According to r²SCAN, monoclinic Ge2 N4 Si1 (P21/m, no. 11) has a mean atomic volume of 11.7 Å3/atom.
According to r²SCAN, Co on the Ni site (CoNi) in half-Heusler TiNiSi (25% Co) has a theoretical widest DOS gap near the Fermi level E_F of 0.811 eV and a theoretical occupied-unoccupied gap of 0.000 eV.
At the GGA-PBEsol level, tetragonal ordered GaP0.5As0.5 (P-4m2, no. 115) shows a unit-cell parameter a of 3.924 Å, a unit-cell parameter c of 11.09 Å, a crystal density of 4.774 g/cc, a mean nearest-neighbour distance of 2.394 Å and a min. internuclear distance of 2.372 Å.
At the GGA-PBE level, a neutral Sn-on-Se antisite (SnSe) (next to 1 Pt and 2 Sn) in a sheet of Pt1 S4 Se4 Sn2 Zr1 (36-atom cell, from the pure elements) (remark: doubtful: it includes the strain energy of another functional's geometry) shows an E_f of 0.94 eV.
According to r2SCAN+rVV10, a sheet of r-BN (R3m) (3 layers) (remark: doubtful) has an ionization energy of 5.85 eV.
At the GGA-PBEsol level, W4Mo3 (I4/mmm) shows a minimum optical phonon frequency ω_min at the Γ point (imaginary modes negative) of 83.31 cm⁻¹.
At the HSE06@PBE level, the (110) surface of CaSeO3 (Pnma) (7.8 Å film) shows an electron affinity (EA) of 1.50 eV.
At the GGA-PBEsol level, Ga substituting for Zn in Zn4SnSiO8 (I-4) (1 in 8) shows a unit-cell parameter a of 7.163 Å, a unit-cell parameter c of 6.779 Å, an average nearest-neighbor distance at the 4-coordinate dopant site of 1.879 Å and a per-atom volume change ΔV/V_0 of 0.921 %.
At the SCAN level, vacancy-ordered double perovskite rubidium hexachlorotitanate (1 1 1) (5.9 Å film) shows an ionization energy of 7.14 eV.
At the GGA-PBEsol level, monoclinic Ba2 La1 Nb1 O6 (0 1 0) (C2/m, no. 12) (12.1 Å film) shows an electron affinity (EA) of 2.37 eV.
According to DFT-LDA, NiAs-type titanium arsenide (11-20) (7.2 Å film) (remark: doubtful: it includes the strain energy of another functional's geometry) has an E_surf of 1.64 J/m².
According to GGA-PBEsol, tetragonal Ga1 Hf2 (I4/mcm, no. 140) has a density of states within about 0.4 eV of the Fermi energy of 0.913 states/eV per atom.
At the r²SCAN level, rhombohedral Mo6 W1 (11-20) (R-3, no. 148) (11.7 Å film) (remark: doubtful: it includes the strain energy of another functional's geometry) shows an E_surf of 3.22 J/m².
According to RPBE, trigonal Pt1 S1 Te1 (11-20) (P3m1, no. 156) (9.6 Å film) has a work function φ of 4.92 eV.
According to DFT-LDA, the (010) surface of Ru2PtNi (Cm) (4.0 Å film) has a theoretical band gap E_g of 0.00 eV.
At the GGA-PBEsol level, monoclinic hafnium oxide (0 1 0) (P21/c, no. 14) (7.7 Å film) shows an ionization energy of 3.75 eV.